rhombohedral Zr3NbV8 (R3m) / DFT-r2SCAN / ρλ figure of merit along the worst transport axis 17.6 ×10⁻¹⁶ Ω m² / transport spin polarization P_t 35 %
cubic Sr4CaNb3O12 (Im-3m) / DFT-r2SCAN / average Sr Bader charge 1.65 e / average Ca Bader charge 1.52 e / average Nb Bader charge 2.74 e / average O Bader charge -1.36 e
orthorhombic Ba2Pa(SH)S4 (Cmc21) / r²SCAN+rVV10 / V_zz(Pa) 32.4 ×10²¹ V/m² / protactinium electric field gradient (EFG) asymmetry parameter 0.67 / V_zz(H) 1.96 ×10²¹ V/m² / hydrogen electric field gradient (EFG) asymmetry parameter 0.02 / absolute value of eQV_zz/h at the hydrogen nucleus 0.135 MHz / highest NQR transition frequency for H 0.102 MHz
Ba2SnSbAs (P21/m) / r²SCAN+rVV10 / nearest-neighbour Sn–As distance 2.68 Å / nearest-neighbour Sn–Sb distance 2.92 Å / nearest-neighbour Ba–As distance 3.11 Å
orthorhombic Sc3Co2Zn9 (Immm) / DFT-r2SCAN / nearest-neighbour Zn–Zn distance 2.45 Å / nearest-neighbour Co–Zn distance 2.48 Å / nearest-neighbour Sc–Co distance 2.69 Å / nearest-neighbour Sc–Zn distance 2.86 Å
monoclinic Rb2SiTeSe2 (C2/m) / r²SCAN+rVV10 / energy spacing of the two uppermost valence bands 0.19 eV
tetragonal Rb3AgF7 (P4/mbm) / DFT-r2SCAN / 4p-projected electron count per Rb site in the occupied bands 6.0 / barycentre of the filled part of the Rb 4p band referenced to the valence band edge E_v -8.02 eV / 4d-projected electron count per Ag site in the occupied bands 8.6 / barycentre of the filled part of the Ag 4d band referenced to the valence band edge E_v -5.50 eV / 2p-projected electron count per F site in the occupied bands 5.6 / barycentre of the filled part of the F 2p band referenced to the valence band edge E_v -2.68 eV
orthorhombic Ir2NbSi (Cmcm) / DFT-r2SCAN / bare conduction-electron plasma energy E_p 3.80 eV / minimum unscreened plasma energy over polarizations 2.99 eV / lowest plasmon energy 23.03 eV / fraction of incident sunlight absorbed by an opaque specimen 44 % / luminous transmittance T_lum for a 10 nm thin film 15 % / hyperbolic bandwidth 0.01 eV
tetragonal Rb3YF6 (I4/mmm) / DFT-r2SCAN / non-SOC r2SCAN band gap 5.76 eV
CaPbGeCl6 (P42nm) / r²SCAN+rVV10 / V_zz(Ge) -1.16 ×10²¹ V/m² / germanium electric field gradient (EFG) asymmetry parameter 0.04 / absolute value of eQV_zz/h at the germanium nucleus 5.48 MHz / highest NQR transition frequency for Ge 0.913 MHz
triclinic C8H5CuN7O2 (P-1) / DFT-HSE06 / calculated E_gap 3.26 eV
cubic Cs2LiEuI6 (Fm-3m) / r²SCAN+rVV10 / V_zz(Cs) -0.32 ×10²¹ V/m² / cesium electric field gradient (EFG) asymmetry parameter 0.00 / absolute value of eQV_zz/h at the cesium nucleus 0.026 MHz / highest NQR transition frequency for Cs 0.006 MHz / V_zz(Li) 0.00 ×10²¹ V/m² / V_zz(I) 12.0 ×10²¹ V/m²
trigonal vanadium hemicarbide (V2C) (P-3m1) / DFT-r2SCAN (remark: metallic, and in good metals electrons carry most of the heat) / electronic thermal conductivity LσT at room temperature (Wiedemann–Franz) 30 W/m·K / K/μ 2.33 / longitudinal acoustic velocity 7.97 km s⁻¹ / shear-wave speed c_s 4.16 km s⁻¹ / v_m 4.66 km s⁻¹ / T_Debye 628 K / κ_ph,min 1.9 W/m·K; vs measured: V2C (phase not stated): Debye temperature = 490 K (calorimetric, low-temperature specific heat)
monoclinic RbHB2P2O9 (P21/c) / DFT-r2SCAN / electron effective mass along b 0.54 mₑ / electron effective mass at 9° from [101] 0.55 mₑ / m_e* at 24° from a 0.58 mₑ
tetragonal Sr3Lu2O6 (I4/mmm) / DFT-r2SCAN / energy spacing of the two uppermost valence bands 0.00 eV
monoclinic Li5PuO5 (C2/m) / r²SCAN+U / E_hull 18 meV per atom / crystallographic density D_x 4.95 g/cc
monoclinic Ag4OF (P2/m) / DFT-r2SCAN / magnetization 0.025 T / spin polarization ratio at the Fermi level -45 %
Mg3Zn5Ga6 (Pmmn) / DFT-r2SCAN / mean Bader basin volume V_Bader of Mg 6.8 Å³ / mean Bader basin volume V_Bader of Zn 18.5 Å³ / mean Bader basin volume V_Bader of Ga 20.9 Å³
rhombohedral gallia (Ga2O3) (R-3) / DFT-r2SCAN / 4s-projected electron count per Ga site in the occupied bands 0.5 / barycentre of the filled part of the Ga 4s band referenced to the valence band edge E_v -5.35 eV / 4p-projected electron count per Ga site in the occupied bands 0.7 / barycentre of the filled part of the Ga 4p band referenced to the valence band edge E_v -3.26 eV / 2p-projected electron count per O site in the occupied bands 4.9 / barycentre of the filled part of the O 2p band referenced to the valence band edge E_v -2.15 eV
tetragonal Sr2ZnIrO6 (I4/m) / DFT-r2SCAN / stiffness coefficient c11 235 GPa / stiffness coefficient c12 87.5 GPa / stiffness coefficient c13 125 GPa / stiffness coefficient c33 204 GPa / stiffness coefficient c44 27.5 GPa / stiffness coefficient c66 52.0 GPa
tetragonal Ba2Mg (I4/mmm) / DFT-r2SCAN / mean Bader basin volume V_Bader of Ba 47.1 Å³ / mean Bader basin volume V_Bader of Mg 57.8 Å³
NaSb(SO4)2 (C2/m) / DFT-r2SCAN / E_hull 33 meV per atom / cohesive energy (E_coh) 4.22 eV/atom / crystallographic density D_x 3.34 g/cc / formation energy per atom including spin-orbit coupling -1.527 eV/atom; vs measured: NaSb(SO4)2 (phase not stated): density = 3.2298 g/cm³ (277 K)
rhombohedral La3Co7Pd2 (R-3m) / DFT-r2SCAN / N(E_F) 0.32 per eV per atom
trigonal HfPd3Zn2 (P-3m1) / DFT-r2SCAN / hafnium 5d density of states at the Fermi energy per eV per hafnium atom 0.94 / palladium 4d density of states at the Fermi energy per eV per palladium atom 0.23 / zinc 3d density of states at the Fermi energy per eV per zinc atom 0.007